First-principles data

With GGA-PBEsol, we obtain for Ga3ZnLa (I4mm) a ρλ figure of merit for c-axis transport of 34.30 10⁻¹⁶ Ω m², a ν_H of 0.293, a longitudinal sound velocity v_l (polycrystalline) of 4.274 km s⁻¹, a polycrystalline transverse sound velocity of 2.313 km s⁻¹ and a Θ_D (elastic) of 286.4 K.
With GGA-PBEsol, we obtain for AgHfSc2 (P4/mmm) a ρλ figure of merit for c-axis transport of 16.55 10⁻¹⁶ Ω m², a ν_H of 0.289, a longitudinal sound velocity v_l (polycrystalline) of 4.310 km s⁻¹, a polycrystalline transverse sound velocity of 2.348 km s⁻¹ and a Θ_D (elastic) of 284.0 K.
Calculations on Ba2Zn2SiSn (P-6m2) with r²SCAN yield a ρλ figure of merit for c-axis transport of 141.4 10⁻¹⁶ Ω m².
Calculations on MgZr2 (I4/mmm) (using the Zr2Cd cell parameters) with GGA-PBEsol (remark: doubtful) yield a ρλ figure of merit for c-axis transport of 20.20 10⁻¹⁶ Ω m².